First-principles data

With a collision-limit estimate on PBE0-D3(BJ), we obtain for the gas-phase reaction Ge(iPr)Cl3 → GeCl3 + iPr (remark: not checked against measurements) a log10 of an upper bound on the high-pressure rate constant in s⁻¹ (200 °C) of -12.4, a log10 of an upper bound on the high-pressure rate constant in s⁻¹ (300 °C) of -6.8 and a log10 of an upper bound on the high-pressure rate constant in s⁻¹ (400 °C) of -2.8. With a collision-limit estimate on r2SCAN-D4//PBE0-D3(BJ), we obtain for the gas-phase reaction TaCl5(NCMe) → TaCl5 + MeCN (NCMe: acetonitrile) (remark: not checked against measurements) a log10 of an upper bound on the high-pressure rate constant in s⁻¹ (200 °C) of 9.4, a log10 of an upper bound on the high-pressure rate constant in s⁻¹ (300 °C) of 10.9 and a log10 of an upper bound on the high-pressure rate constant in s⁻¹ (400 °C) of 11.9. With a collision-limit estimate on ωB97M-V//PBE0-D3(BJ), we obtain for the gas-phase reaction Rh(EtCp)(chd) → Rh(EtCp) + chd (chd: 1,3-cyclohexadiene) (remark: not checked against measurements; unsure, as CCSD(T) disagrees) a log10 of an upper bound on the high-pressure rate constant in s⁻¹ (200 °C) of -13.2, a log10 of an upper bound on the high-pressure rate constant in s⁻¹ (300 °C) of -7.1 and a log10 of an upper bound on the high-pressure rate constant in s⁻¹ (400 °C) of -2.9. With a collision-limit estimate on CCSD(T)//PBE0-D3(BJ), we obtain for the gas-phase reaction Zr(NMe2)3(OMe) → Zr(NMe2)2(OMe) + NMe2 (remark: not checked against measurements) a log10 of an upper bound on the high-pressure rate constant in s⁻¹ (200 °C) of -20.8, a log10 of an upper bound on the high-pressure rate constant in s⁻¹ (300 °C) of -13.7 and a log10 of an upper bound on the high-pressure rate constant in s⁻¹ (400 °C) of -8.7. Calculations on the gas-phase reaction GaCl2(NHEt) → GaCl2 + NHEt with a collision-limit estimate on ωB97M-V//PBE0-D3(BJ) (remark: not checked against measurements) yield a log10 of an upper bound on the high-pressure rate constant in s⁻¹ (200 °C) of -17.5, a log10 of an upper bound on the high-pressure rate constant in s⁻¹ (300 °C) of -11.1 and a log10 of an upper bound on the high-pressure rate constant in s⁻¹ (400 °C) of -6.6. Calculations on the gas-phase reaction GeMe3(SH) → GeMe3 + SH with a collision-limit estimate on ωB97M-V//PBE0-D3(BJ) (remark: not checked against measurements) yield a log10 of an upper bound on the high-pressure rate constant in s⁻¹ (200 °C) of -21.0, a log10 of an upper bound on the high-pressure rate constant in s⁻¹ (300 °C) of -14.3 and a log10 of an upper bound on the high-pressure rate constant in s⁻¹ (400 °C) of -9.6. With a collision-limit estimate on r2SCAN-D4//PBE0-D3(BJ), we obtain for the gas-phase reaction TiCp2(NH2)2 → TiCp2(NH2) + NH2 (remark: not checked against measurements) a log10 of an upper bound on the high-pressure rate constant in s⁻¹ (200 °C) of -6.6, a log10 of an upper bound on the high-pressure rate constant in s⁻¹ (300 °C) of -2.3 and a log10 of an upper bound on the high-pressure rate constant in s⁻¹ (400 °C) of 0.7. Calculations on the gas-phase reaction Hf(OMe)3(OtBu) → Hf(OMe)2(OtBu) + OMe with a collision-limit estimate on ωB97M(2)//PBE0-D3(BJ) (remark: not checked against measurements) yield a log10 of an upper bound on the high-pressure rate constant in s⁻¹ (200 °C) of -33.4, a log10 of an upper bound on the high-pressure rate constant in s⁻¹ (300 °C) of -23.9 and a log10 of an upper bound on the high-pressure rate constant in s⁻¹ (400 °C) of -17.3.